Calculated properties

formula	case	theory	remark	work function [eV]
NbPdTaTe6	two-dimensional structure	DFT (PBE)	-	4.69
WMoTe2S2	sheet, +2.4% biaxial strain in its plane	DFT (PBE)	-	4.94
MoSe2Te2Ti	two-dimensional structure	r2SCAN meta-GGA	doubtful	5.00
MoReS4	two-dimensional structure, +1.6% in-plane uniaxial strain perpendicular to the shortest lattice vector	PBE+rVV10L	-	4.54
germanium	two-dimensional structure	revPBE+D3(BJ)	doubtful	4.62
HfTe8TiZr2	two-dimensional structure	r2SCAN meta-GGA	-	4.93
CuSnO2	sheet, +2% uniaxial strain along a shortest lattice vector	PBE+D3(BJ)+U	-	5.31
SeTeTi	two-dimensional structure, in the HfSeTe lattice	DFT (PBEsol)	doubtful	4.99